gaseous Ru(OSi(OSiH3)2(CH2CH3))Cp(CO)2
functional: ωB97X-D3(BJ)
μ: 4.60 D

gaseous Ni(C11H25NPS)2 (C11H25NPS has SMILES CC(C)N=P([S-])(C(C)(C)C)C(C)(C)C), from the crystal with space group P21/c, 4 formula units per primitive cell
functional: rev-vdW-DF2
μ: 2.06 D
⟨Ni–S⟩: 2.378 Å
⟨Ni–N⟩: 1.925 Å

gaseous Hf(OOH)F3
functional: ωB97X-D3(BJ)
μ: 2.45 D

gaseous CuH(CH3O)(hfac), hfac: hexafluoroacetylacetonate
functional: ωB97X-D3(BJ)
remark: a species has a lower, rearranged form
μ: 1.86 D